Simulation summary

When the gas-phase dissociative electron attachment e⁻ + V(OMe)3 → V(OMe)2⁻ + OCH3 is calculated with PBE0-D3(BJ)//ωB97X-D3(BJ) (remark: not checked against measurements), the thermodynamic energy threshold E_thr at 0 K is 3.07 eV.
When the antimony–vacancy pair (Sb_Si–V_Si) in diamond cubic Si [Fd-3m] (charge 0, spin 1/2, about Cs symmetry, nucleus: Si with 4 Si at 2.34 to 2.38 Å, 5.92 Å from the atom with the most spin, mean of 2 alike) is calculated with PBEsol on HSE06 geometries (remark: the ground state is unsure; the isotropic part lacks core polarization), the ²⁹Si a_iso is -9.94 MHz and the anisotropic ²⁹Si hyperfine constant b (A∥ = a + 2b) is -2.91 MHz.
When an O vacancy in amorphous In-Zn oxide (In:Zn = 2:1) (168-atom sample no. 6) is calculated with DD-PBE0 (remark: a learned potential made the glass; not checked against measurements), the long-range diffusion barrier relative to the most stable site, q = +2 is 0.92 eV.
When an adatom of Mg on free-standing monolayer 2H-WSe2 is calculated with HSE06, the stable charge state at midgap Fermi level is 0.00 e, the most positive stable charge state is 1 e and the lowest stable charge state is 0.00 e.
We ran transition-state theory on optB88-vdW//r²SCAN+rVV10 on the reaction [C4H4N]* + HfCl4 → Cl* + [C4H4N]HfCl3 at a full inhibitor layer of pyrrole (bound by pyrrole + OH* → C4H4N* + H2O; 3.3 per nm²), less one molecule per cell, on amorphous HfO2 with 6.7×10¹⁴ OH/cm² (1.19 nm² cell, gas at 10 Pa) (remark: not checked against measurements; from a constrained structure, not a true saddle; in the adsorbed product the ligand only bridges to the surface; one patch of a glass that a learned potential made; the products lie above the transition state; with estimated vibrations) and found that its log10 of the rate constant of the reverse reaction in s⁻¹ at 250 °C is 10.8.
We ran r²SCAN+rVV10 on PH3/bixbyite-Y2O3(111) (clean surface) (coverage 0.52 per nm², intact) and found that its Q_Bader(adsorbate), net is -0.01 e and its adsorbate-induced shift of the vacuum level is -0.17 eV.
When an H atom (neighbours Ga at 1.65 Å (which has 4 O), In at 2.19 Å (4 O), In at 2.28 Å (5 O); nearest O at 2.46 and 2.53 Å) at an O vacancy holding two H (charge +2; as one H on metal and a hydroxyl; the missing O was bonded to 2 In, 1 Ga and 1 Zn; nearest metals Ga at 1.7 Å, Zn at 2.2 Å, In at 2.3 Å, In at 2.3 Å and In at 3.7 Å) in amorphous InGaZnO4 (cooled at 270 K/ps) is calculated with r2SCAN (remark: such values missed their lab check, which had only other elements; a learned potential made the glass), the C_Q(²H) is 0.053 MHz and the electric field gradient asymmetry parameter is 0.23.
When CaHfO3 crystallized in a perovskite lattice ((001) film at 0% biaxial strain, space group Pnma, pseudocubic axes a ≤ b) is calculated with PBEsol on r²SCAN+rVV10 geometries (remark: this method missed its lab check; functionals give different space groups), the ion-clamped dielectric constant in the a direction is 4.46, the bb component of the electronic dielectric tensor is 4.39 and the high-frequency relative permittivity parallel to the c axis is 4.46.
When the gas-phase ion-pair formation e⁻ + Mg(EtCp) → Mg⁺ + EtCp⁻ + e⁻ is calculated with CCSD(T)//ωB97X-D3(BJ) (remark: not checked against measurements), the thermodynamic energy threshold E_thr at 0 K is 7.80 eV.
We ran r²SCAN with semicore states on an O atom (bonded to 2 Ga and 1 Zn at 1.79 to 1.93 Å) in amorphous GaZnO_x (Ga/Zn = 5/1) (defect-free, quenched sample 1) (remark: such values missed their lab check; a learned potential made the glass) and found that its ¹⁷O quadrupole coupling constant (C_Q) is 4.52 MHz.
When the reaction cyclo[CH(SiI3)CHCHCHCH]* → (Cp)* + SiI3* on Ni-terminated δ-Ni2Si(100) (axes b < a < c) is calculated with rev-vdW-DF2 (remark: this method missed its lab check), the Ea from the adsorbed reactant is 0.59 eV and the transition-state energy relative to the gas-phase reactant is -2.14 eV.
We ran r²SCAN+rVV10 on single Rh adatom on a free-standing pristine GaSe monolayer (remark: this method missed its lab check) and found that its depth of the deepest binding site below the free-atom energy (positive if bound) is 5.01 eV, its penetration transition-state energy vs. free atom is -2.64 eV, its energy at the most stable site relative to bulk Rh is 0.77 eV and its transition-state energy of through-layer migration, bulk rhodium as reference is 3.15 eV.
We ran optB88-vdW//rev-vdW-DF2 on the reaction Ru(Me-amd)2(CO)2* → Ru(CH3NC(CH2)NCH3)(Me-amd)(CO)2* + H* on Ru(10-11) (Me-amd: N,N'-dimethylacetamidinate) (remark: this method puts whole depositions too far uphill) and found that its energy change of the surface reaction, each species adsorbed on its own is -0.32 eV.
We ran ωB97M-V//ωB97X-D3(BJ) on GeH(SiH3)⁻(g) → Ge(SiH3)⁻(g) + H(g) (remark: not checked against measurements) and found that its 0 K dissociation energy is 2.84 eV.
We ran PBEsol on r²SCAN+rVV10 geometries on (001)-oriented polar orthorhombic Hf0.5Zr0.5O2 (space group Pca2_1) between short-circuited (110)-oriented tungsten electrodes (8 cation planes thick, ordered alloy, bcc W strained to fit the film, abrupt single-domain model, polarization counted from cubic fluorite, with 1/2 O removed for each outermost cation at its top interface) (remark: not checked against measurements; such voltages were far off in lab checks, mostly with the wrong sign) and found that its Vbi at D = 0 (top electron barrier minus bottom) is -0.33 V.
When CF2 on hydroxylated h-La2O3(0001) (10.0 OH/nm²) (coverage 0.83 per nm², reacted: split into CO (with O from the surface, unbound) and 2 × F (on La), 2 C-F bonds opened) is calculated with RPBE-D3//r²SCAN+rVV10 (remark: not checked against measurements; one of several forms of this termination; the surface is metastable, as it has a lower form; other products may be lower), the reactive adsorption energy relative to the gas-phase molecule (negative = exothermic) is -4.41 eV.
We ran DD-PBE0 on HSE06 geometries on platinum at an interstitial site in α-quartz SiO2 (charge +1, spin 1/2, about C2 symmetry, nucleus: O with 2 Si at 1.63 to 1.64 Å, 2.52 Å from the atom with the most spin, mean of 2 alike) and found that its a_iso(¹⁷O) is -32.6 MHz, its electron–nuclear dipolar coupling constant T for ¹⁷O (A∥ = A_iso + 2T) is -7.72 MHz, its e²qQ/h for ¹⁷O is -5.44 MHz and its spin density integrated over the atom's Voronoi cell is 0.049 electrons.
We ran r²SCAN+rVV10 on antipolar orthorhombic (Pbca) ZrO2 co-doped with 6.25 cat.% Y and 6.25 cat.% Nb (clamped to the polar phase's (001) plane at 0% biaxial strain, in its own lowest orientation, one quasi-random Zr28Y2Nb2O64 cell) and found that its effective coordination of Y atoms is 6.9, its mean interatomic distance from Y to its bonded neighbors is 2.265 Å, its effective coordination of Zr atoms is 6.8, its mean interatomic distance from Zr to its bonded neighbors is 2.149 Å, its effective coordination of Nb atoms is 6.7 and its mean interatomic distance from Nb to its bonded neighbors is 2.053 Å.
We ran r²SCAN ΔSCF on r²SCAN+rVV10 geometries on a Si atom (bonded to O and 3 C) of intact adsorbed SiMe3(OMe) on clean NiSi(010) slab (Miller indices referred to the Pnma cell with b shortest) (coverage 0.89 per nm²) (remark: not checked against measurements; the thin slab distorts; the surface is metastable, as it has a lower form) and found that its initial-state part of the Si 2p3/2 shift (relative to Si bonded to O and 3 C in gaseous SiMe3(OMe), after adding the adsorbate-free surface's work function) is 2.29 eV.
When the gas-phase dissociation Ga(MeCp)Me2⁺ → Ga(MeCp)Me⁺ + CH3 is calculated with ωB97M-V//ωB97X-D3(BJ) (remark: not checked against measurements), the 0 K dissociation energy is 0.94 eV.
When a Ga atom (bonded to 5 O; to 4 O without the defect; 3.03 Å from the defect) at an O vacancy holding two H (charge 0; as two H on metals; the missing O was bonded to 2 In, 1 Ga and 1 Zn; nearest metals In at 2.1 Å, In at 2.1 Å, Ga at 2.3 Å, Zn at 2.8 Å and Ga at 3.3 Å) in amorphous In-Ga-Zn oxide (In:Ga:Zn = 3:1:2) is calculated with r2SCAN (remark: such values missed their lab check; a learned potential made the glass; includes a lasting rearrangement of the glass), the ⁷¹Ga QCC (C_Q) is 22.3 MHz and the electric field gradient asymmetry parameter is 0.18.
We ran PBEsol on polar orthorhombic (Pca21) HfO2 with La on 6.25% of the cation sites and Nb on 6.25% of the cation sites (stress-free, one quasi-random Hf28La2Nb2O64 cell, uniform polarization reversal with the polar and spacer layers swapping roles) (remark: not checked against measurements; another path to the same state is lower) and found that its ferroelectric switching barrier is 66.4 meV per formula unit.
We ran HSE06 on r²SCAN+rVV10 geometries on monoclinic (P21/c) ZrO2 with Sc on 6.25% of the cation sites and compensating vacancies on 1.56% of the O sites (clamped to the polar phase's (111) plane at +3% biaxial strain, in its own lowest orientation, one quasi-random Zr30Sc2O63 cell) (remark: not checked against measurements) and found that its calculated E_gap (counting any defect levels) is 5.0 eV.
When a C atom (in CH3; bonded to 3 H, and to Ga of the surface) of reacted SiMe3Cl (split into C2H6ClSi (on Ga and N) and CH3 (on Ga)) on bare GaN(10-10) (coverage 1.01 per nm²) is calculated with r²SCAN on r²SCAN+rVV10 geometries (remark: other products may be lower), the Bader atomic charge q(C) in the electronic ground state is -0.39 e, the net Bader charge of the core-ionized carbon atom, core-hole charge included is -1.23 e and the ΔN_Bader of the adsorbate (core-hole state minus ground state, overestimates charge transfer) is 0.38.